Computed values

1. TiVGe (titanium vanadium germanide) in P4/nmm, (001) surface plane, 21.0 Å film: DFT-PBEsol electronic DOS in a window of about ±0.2 eV centered on the Fermi energy 0.853 states/eV per atom, spin polarization near the Fermi level 17.71 %, maximum spin magnetic moment on a single atom 0.515 Bohr magnetons
2. Sr-Zn-Ga compound SrZnGa2 in Cmcm, (001) surface plane, 10.1 Å film: hybrid DFT (HSE06) electronic DOS in a window of about ±0.2 eV centered on the Fermi energy 0.540 states/eV per atom
3. ordered CoGa0.75Al0.25(110) surface in P4/mmm, 6.0 Å film: HISS electronic DOS in a window of about ±0.2 eV centered on the Fermi energy 0.268 states/eV per atom
4. L12 Mn3Sb in Pm-3m: r2SCAN+rVV10 electronic DOS in a window of about ±0.2 eV centered on the Fermi energy 0.988 states/eV per atom, Fermi velocity averaged over the Fermi surface 3.451 10⁵ m/s, spin polarization near the Fermi level -57.00 %, maximum spin magnetic moment on a single atom 3.780 Bohr magnetons
5. CoAu2CuSn4 in P3m1, (11-20) surface, 8.2 Å film: hybrid DFT (HSE06) electronic DOS in a window of about ±0.2 eV centered on the Fermi energy 0.445 states/eV per atom
6. Sc3As2S(010) surface in Immm, 10.7 Å film: HSE03 (remark: doubtful) electronic DOS in a window of about ±0.2 eV centered on the Fermi energy 0.223 states/eV per atom
7. Hf-Ir-Al compound HfIrAl2 in Cmcm, (010) surface plane, 4.8 Å film: r2SCAN+SOC electronic DOS in a window of about ±0.2 eV centered on the Fermi energy 0.847 states/eV per atom
8. Zr-Ag-Al compound Zr2AgAl in I4/mmm, (100) surface plane, 8.6 Å film: vdW-DF2 electronic DOS in a window of about ±0.2 eV centered on the Fermi energy 1.085 states/eV per atom